Calculated properties

We ran LAK on r2SCAN geometries on an H atom (neighbours Ga at 1.69 Å (which has 3 O), Ga at 1.74 Å (3 O); nearest O at 2.60 and 2.63 Å) at an O vacancy holding one H (charge 0; as H on metal; the missing O was bonded to 2 Ga and 1 Zn; nearest metals Ga at 1.8 Å, Ga at 1.8 Å, Zn at 2.2 Å, Ga at 3.0 Å and Zn at 3.1 Å) in amorphous Ga-Zn oxide (Ga:Zn = 2:1) (remark: not checked against measurements; a learned potential made the glass; this form is never the stable one in HSE06) and found that its A_iso(¹H) is 1.3 MHz, its smallest-magnitude principal value of the ¹H hyperfine tensor is 0.2 MHz, its principal ¹H hyperfine coupling constant of intermediate magnitude is 0.3 MHz and its largest-magnitude principal value of the ¹H hyperfine tensor is 3.2 MHz. We ran DD-PBE0 on HSE06 geometries on Ge on Zr's site next to Y on Zr's site in monoclinic ZrO2 (space group P21/c) (charge 0, spin 1/2, about C1 symmetry, nucleus: Y with 7 O at 2.16 to 2.59 Å, part of the defect, 4.55 Å from the atom with the most spin) (remark: a lower, rearranged state exists; the isotropic part lacks core polarization) and found that its A_iso(⁸⁹Y) is -5.67 MHz and its ⁸⁹Y dipolar hyperfine coupling constant T (A∥ = A_iso + 2T) is -1.40 MHz. We ran r2SCAN + T-matrix and Boltzmann transport on Zn_Si in 4H-SiC (4H, hex. Si site, net charge -1, 1 unpaired spin, excl. free-carrier scattering, orientation avg.) (remark: this method missed its lab check on dopants that give free carriers; the defect's scattering is probably a little low; leaves out scattering by the defect's spin or reorientation; rough, as it's largely extrapolated to long waves; rough, as its electronic state depends on the k-points) and found that its κ_lat(300 K) at a defect concentration of 1×10²¹ cm⁻³ is 73.4 W/mK. When the reaction N2O* → NO* + N* on Ru(0001) precovered with 1.3 cod per nm² (1.59 nm² cell, cod: 1,5-cyclooctadiene) is calculated with harmonic transition-state theory on optB88-vdW//rev-vdW-DF2 (remark: the same calculation in rev-vdW-DF2 missed its lab check on clean surfaces' barriers), the log10 of the forward rate coefficient in s⁻¹ at 200 °C is 11.8, the log10 of the forward rate coefficient in s⁻¹ at 300 °C is 12.0, the log10 of the forward rate coefficient in s⁻¹ at 400 °C is 12.2, the log10 of the backward rate constant in site⁻¹ s⁻¹ at 300 °C and unit coverages is -7.2 and the log10 of the reactive uptake coefficient at 300 °C, excluding site blocking by the layer is 0.0. We ran rev-vdW-DF2 on r2SCAN+rVV10 geometries on the reaction La-O + NH3 → La-NH2 + H-O of one molecule with one La-O bond in La2Hf2O7 with an amorphous structure (averaged over 3 representative bonds) (remark: the same calculation in r2SCAN+rVV10 missed its lab check on reaction energies; a learned potential made the glass; the search is unsure in glasses with a metal; at some sites the attacked bond doesn't fully break; at some sites it includes a lasting rearrangement of the glass; at some sites the energy may include a settling of the glass) and found that its overall reaction energy from the free gas molecule and guest-free glass to the product (negative if downhill) is 1.26 eV. We ran ωB97X-D3(BJ) on the bimolecular gas-phase exchange SiF4 + SiH(CH3)3 → SiHF3 + SiF(CH3)3 and found that its Si–F interatomic distance for the bond that reacts in the first reactant is 1.57 angstrom, its MBO of the reacting Si–F bond in reactant 1 is 1.20, its Hirshfeld partial charge on the Si atom of the first reactant is 0.69 e, its separation between the Si and H atoms of the second reactant's reacting bond is 1.49 angstrom, its Mayer bond order (MBO) of the reactive Si–H bond in the second reactant is 0.94 and its q_Hirshfeld(Si) in reactant 2 is 0.36 e. We ran DFT (PBEsol) on the band of the symmetric N-C stretch of CH3 bonded to N (2 modes per cell) at the reacting site after the step N-H* + HfCp(NMe2)3 → N-Hf(C5H5)(NMe2)2* + HNMe2 on (0001) face of beta-Si3N4 carrying 6.0 NH2 sites and 6.0 NH sites per nm² (supercell cross-section 1.5 nm²) (remark: not checked against measurements; the product may have lower forms; rough, from few k-points) and found that its absolute IR intensity A per cell (E ∥ surface, both directions summed) is 310 km/mol. When interstitial O in the HfO2/Si(001) interface region (6.5 Å into the amorphous HfO2 from interface 1, the upper (001) face of Si against HfO2, bonded to 3 Hf + 1 O at charge 0, bonded to 3 Hf at charge -2, Fermi level at the VBM of Si, against O2 molecules) is calculated with r2SCAN meta-GGA (remark: one site in one model; not checked against measurements), the ΔE_f, charge state 0 is 1.06 eV. We ran harmonic transition-state theory on rev-vdW-DF2 on the reaction SiH3CH3* → CH3* + SiH3* on Co/Si-terminated CoSi(100) precovered with 1.9 (EtCp) per nm² (1.56 nm² cell) (remark: this method missed its lab check on clean surfaces' barriers; it may split as it lands) and found that its log10 of the forward rate coefficient in s⁻¹ at 200 °C is 2.2, its log10 of the forward rate coefficient in s⁻¹ at 300 °C is 3.9 and its log10 of the forward rate coefficient in s⁻¹ at 400 °C is 5.1. When B on Mg's site next to a vacancy of O in MgO (space group Fm-3m) (charge +2, Cs symmetry) is calculated with r2SCAN meta-GGA, the average distance between the defect B atom and 3 neighboring O atoms is 1.407 angstrom and the total magnetic moment (spin contribution) is 1 μB. When the band of the Si-O stretch of OH bonded to Ru and Si (one mode per cell) at the reacting site before the step O-Ru(EtCp)* + N2H4 → O-Ru(NHNH2)* + EtCpH (earlier: Ru(EtCp)(dmpd) binds at O-H and loses dmpd as Hdmpd; dmpd = 2,4-dimethylpentadienyl) on α-cristobalite SiO2(101) with 4.9 single silanols per nm² (1.6 nm² cell) is calculated with r2SCAN+rVV10 (remark: not checked against measurements), the absolute IR intensity A per cell (E-field perpendicular to the surface) is 40 km/mol. We ran transition-state theory with Eckart tunneling on r2SCAN-D4//ωB97X-D3(BJ) (ωB97X-V for some structures) on the protonolysis reaction WCl6(g) + H2O2(g) → W(OOH)Cl5(g) + HCl(g) (remark: the same calculation in ωB97M-V missed its lab check on rates) and found that its log10 k_HPL at 100 °C (k in cm³/molecule/s) is -23.0, its log10 k_HPL at 200 °C (k in cm³/molecule/s) is -21.0, its log10 k_HPL at 300 °C (k in cm³/molecule/s) is -19.6 and its log10 k_HPL at 400 °C (k in cm³/molecule/s) is -18.6. When an O atom (bonded to 3 In and 1 Zn; 2.61 Å from the defect) at interstitial H (charge -1; as H on metal; nearest metals In at 1.9 Å, In at 1.9 Å, In at 2.5 Å, In at 3.1 Å and In at 3.4 Å) in amorphous In-Zn oxide (In:Zn = 2:1) is calculated with r2SCAN meta-GGA (remark: not checked against measurements; a learned potential made the glass; the structure isn't a minimum in HSE06; usually not the lowest form at this charge; includes a lasting rearrangement of the glass; without the cell's charged background, about 0.2 eV higher per unit of positive charge; with the core hole its sign may differ), the initial-state oxygen 1s core-electron binding energy minus its mean value in the film without defects is -0.11 eV and the defect-induced initial-state shift in the O 1s binding energy of the same atom is 0.18 eV. We ran ωB97M-V/SMD//B3LYP-D4 on the third transition state in the aqueous oxidation of the Ga-P bond of Ga(OH)2(H2O)-PH2 (a cluster model of GaP) by H2O2 with H3O⁺ (3 further explicit waters, etchant at 1 mol/L, its parts already together, multistep oxidation; at this point: P-O forms, Ga-P breaks, O-O breaks and H transfer) (remark: probably too high, as this functional overestimates saddles with a long O-O bond) and found that its Wiberg bond order (WBO) of the gallium–phosphorus bond to the leaving group is 0.23, its IAO charge on the central Ga atom is 1.34 e and its IAO charge on the leaving P is 0.40 e. When Pt_Ge in Ge-I (at the measured lattice, charge -1, spin 1/2, about Cs symmetry, nucleus: Pt with 4 Ge at 2.37 to 2.39 Å, part of the defect and with the most spin) is calculated with r2SCAN on HSE06 geometries (remark: transition-metal guests' couplings missed their lab check; sensitive to the k-mesh; much of the isotropic part may be the PAW potential's error; rough, as it's sensitive to the k-mesh; the orbital term is left out, and may be large; in a test radical the isotropic part was over 25% off the all-electron value), the average of the three principal values of the ¹⁹⁵Pt hyperfine tensor is -205 MHz. When gaseous CoFCl(tmeda) (name: chlorofluoro(tetramethylethylenediamine)cobalt) is calculated with binary-encounter-Bethe (BEB) theory on G0W0 levels//ωB97X-D3(BJ) (remark: not checked against measurements), the electron-impact total ionization cross section (TICS) at 10 eV is 0.174 Å², the electron-impact total ionization cross section (TICS) at 12 eV is 0.990 Å², the electron-impact total ionization cross section (TICS) at 15 eV is 3.26 Å², the electron-impact total ionization cross section (TICS) at 20 eV is 8.93 Å², the electron-impact total ionization cross section (TICS) at 30 eV is 18.1 Å² and the electron-impact total ionization cross section (TICS) at 50 eV is 26.5 Å².